DFT results

crystal; method; interface energy E_int [J/m2]
HfGe₂/AlAs(110) stack; r²SCAN; 0.853
Sb/BeTe(110) stack; r²SCAN; 0.718
Os/CdSe(0001) stack; r²SCAN; 1.70
Bi/ZnSe(110) stack; r²SCAN; 0.572
CaSi/CdS(0001) stack; r²SCAN; -1.11
Al/AlAs(001) stack; r²SCAN; 0.973
VGe₂/Ge(111) stack; r²SCAN; 1.34
Gd3Si5 on AlGaSb2(001); r²SCAN; 0.374
NiSi₂/CdTe(001) stack; r²SCAN; 1.07
MoSi₂/BeTe(110) stack; r²SCAN; 2.09
SrGe/Ge(111) stack; r²SCAN; 0.344
TiAl on Ga2AsP(001); r²SCAN; 0.445